First-principles data

When the band of the umbrella of CH3 bonded to C (6 modes per cell) at the reacting site after the step O-H* + Mo(NtBu)2(NMe2)2 → O-Mo(NtBu)2(NMe2)* + HNMe2 on OH-terminated α-cristobalite SiO$_{2}$(101) with 4.9 single Si-OH groups per nm² (in-plane cell area of 1.6 nm²) is calculated with rev-vdW-DF2 (remark: such values missed their lab check in r2SCAN+rVV10; the product may have lower forms), the harmonic wavenumber (intensity-weighted mean) is 1337 cm-1.
When the band of the rock of NH2 bonded to Si (the highest in wavenumber of 3 such; one mode per cell) at the reacting site after the step N-H* + Hf(NMe2)4 → N-Hf(NMe2)3* + HNMe2 on (0001)-oriented β-Si$_{3}$N$_{4}$ with 6.0 NH$_{2}$ and 6.0 NH surface species per nm² (in-plane cell area of 1.5 nm²) is calculated with DFT (PBEsol) (remark: such values missed their lab check in r2SCAN+rVV10; the product may have lower forms), the harmonic wavenumber is 907 cm-1.